LAK + Landauer transport predicts that Zn at the Σ5 (210)[001] symmetric tilt grain boundary in bcc W (substituting for W, 1.11 solute atoms per nm²) (remark: the same calculation in r2SCAN missed its lab check on pure metals' clean boundaries; may not be converged) has an excess specific resistance relative to the clean boundary of 0.11 fΩ m², a resistance-area product of 1.70 fΩ m², an average reflection probability R of 56.0 % and a conductance per area from the Landauer formula of 0.3285 ×10¹⁵ S/m².
r2SCAN + Landauer transport predicts that the O-decorated Σ9 (221)[1-10] symmetric tilt grain boundary in fcc Ir (substituting for Ir, 2.25 solute atoms per nm²) (remark: this method missed its lab check on pure metals' clean boundaries; may not be converged) has an excess specific resistance relative to the clean boundary of 0.081 fΩ m², a resistance-area product of 0.715 fΩ m², an average reflection probability R of 58.4 % and a conductance per area from the Landauer formula of 0.8164 ×10¹⁵ S/m².